First-principles data

Task: estimate the r2SCAN result for polar orthorhombic HfO2 (space group Pca2₁) ((111) film at +2% in-plane biaxial strain, single-domain switching, polar and nonpolar (spacer) layers trading places) (remark: not checked against measurements).
Answer: barrier height for polarization switching 41.4 meV per formula unit and spontaneous polarization Ps (half the switched charge along c) 46.3 μC/cm²

Task: estimate the r2SCAN result for polar orthorhombic (Pca21) ZrO2 with Sr on 3.12% of the cation sites and compensating vacancies on 1.56% of the O sites ((111) film under -1% biaxial strain, one quasirandom Zr31SrO63 supercell, lowest of the unconstrained polarization-reversal paths found, 32 f.u. reversed) (remark: not checked against measurements).
Answer: barrier height for polarization switching 33.2 meV per formula unit

Q: What does r2SCAN+rVV10 give for polar orthorhombic (Pca21) Hf0.5Zr0.5O2 with N on 3.12% of the anion sites and compensating vacancies on 1.56% of the O sites (stress-free, one quasi-random Hf16Zr16O61N2 cell, lowest unconstrained path found for polarization reversal in 32 formula units) (remark: not checked against measurements)?
A: The barrier height for polarization switching is 45.5 meV per formula unit.

Task: estimate the LDA result for polar orthorhombic (Pca21) ZrO2 with Sc on 6.25% of the cation sites and compensating vacancies on 1.56% of the O sites (biaxially strained (0%) (001) film, single Zr30Sc2O63 SQS, coherent polarization reversal, O-crossing path through Pbcm (cation planes traversed)) (remark: not checked against measurements).
Answer: barrier height for polarization switching 135.8 meV per formula unit, E_reversed − E_initial (dopants fixed in place) 1.4 meV per formula unit and spontaneous polarization Ps (half the switched charge along c) 66.4 μC/cm²

Task: estimate the r2SCAN+rVV10 result for Pca21-phase ZrO2 with Ge on 6.25% of cation sites, the Ge dopants taking adjacent cation planes normal to the polar phase's c axis in succession (zero stress, Zr30Ge2O64 supercell, lowest-energy unconstrained polarization switching path found for 32 formula units) (remark: not checked against measurements).
Answer: barrier height for polarization switching 2.3 meV per formula unit

Task: estimate the r2SCAN+rVV10 result for polar orthorhombic (Pca21) ZrO2 with Mn on 3.12% of the cation sites and compensating vacancies on 1.56% of the O sites (zero stress, single Zr31MnO63 SQS, homogeneous polarization switching via Pbcm, O ions crossing the cation planes) (remark: not checked against measurements).
Answer: barrier height for polarization switching 125.8 meV per formula unit, E_reversed − E_initial (dopants fixed in place) 0.0 meV per formula unit and spontaneous polarization Ps (half the switched charge along c) 65.2 μC/cm²

Q: What does LDA give for polar orthorhombic (Pca21) HfO2 with Ca on 3.12% of the cation sites and compensating vacancies on 1.56% of the O sites ((111) thin film, in-plane biaxial strain -3%, one Hf31CaO63 quasirandom supercell, homogeneous ferroelectric switching with the path passing through the tetragonal polymorph) (remark: not checked against measurements; the tetragonal structure is no minimum here, so the path may pass by others)?
A: The barrier height for polarization switching is 44.2 meV per formula unit, the E_reversed − E_initial (dopants fixed in place) is 26.1 meV per formula unit and the spontaneous polarization Ps (half the switched charge along c) is 56.3 μC/cm².

Q: What does PBEsol give for polar orthorhombic (Pca21) Hf0.5Zr0.5O2 ((111) film at -2% biaxial strain, one quasi-random Hf16Zr16O64 cell, uniform polarization reversal with the polar and spacer layers swapping roles) (remark: not checked against measurements)?
A: The barrier height for polarization switching is 46.1 meV per formula unit and the spontaneous polarization Ps (half the switched charge along c) is 58.2 μC/cm².

Q: What does LDA give for Gd,Sc-codoped polar orthorhombic (Pca2_1) HfO2 with Gd on 6.25% and Sc on 6.25% of the cation sites and compensating vacancies on 3.12% of the O sites (σ = 0, Hf28Gd2Sc2O62 SQS (one configuration), lowest path found for P reversal of 32 f.u., no constraint on the path) (remark: not checked against measurements)?
A: The barrier height for polarization switching is 28.3 meV per formula unit.

Q: What does HSE06 on r2SCAN+rVV10 geometries give for Mg/Ta co-substituted wurtzite AlN with cation-site fractions of 25% Mg and 12.5% Ta ((0001) film under 0% biaxial strain, one quasirandom Al30Mg12Ta6N48 supercell, lowest of the unconstrained polarization-reversal paths found, 48 f.u. reversed) (remark: not checked against measurements)?
A: The barrier height for polarization switching is 59.0 meV per formula unit.

Task: estimate the PBEsol result for HfO2:(Ga,Nb) in the polar Pca2₁ phase, on 12.5% and 12.5% of cation sites respectively (σ = 0, Hf24Ga4Nb4O64 SQS (one configuration), lowest path found for P reversal of 32 f.u., no constraint on the path) (remark: not checked against measurements; the saddle is unconfirmed).
Answer: barrier height for polarization switching 13.0 meV per formula unit

Q: What does PBEsol give for Al,Ti-codoped polar orthorhombic (Pca2_1) Hf0.5Zr0.5O2 with Al on 12.5% and Ti on 6.25% of the cation sites and compensating vacancies on 3.12% of the O sites (σ = 0, Hf13Zr13Al4Ti2O62 SQS (one configuration), lowest path found for P reversal of 32 f.u., no constraint on the path) (remark: not checked against measurements; a more distorted form of the stress-free polar phase is lower)?
A: The barrier height for polarization switching is 10.3 meV per formula unit.